DFT results

a-InGaZnO4 at a low density of 5.53 g/cm³, O atom (bonded to 1 In, 1 Ga and 2 Zn; to 1 In, 1 Ga and 1 Zn without the defect; 3.41 Å from the defect) at interstitial H (charge +1; as a hydroxyl; nearest metals Ga at 2.3 Å, Zn at 2.6 Å, Zn at 2.9 Å, Zn at 3.6 Å and Zn at 3.6 Å) / r2SCAN meta-GGA (remark: not checked against measurements; a learned potential made the glass; includes a lasting rearrangement of the glass; without the cell's charged background, about 0.2 eV higher per unit of positive charge; with the core hole its sign may differ) / ΔEB(O 1s, initial state) with respect to the pristine-film O average: 0.47 eV / initial-state ΔBE(O 1s) vs. the same atom without the defect: 0.59 eV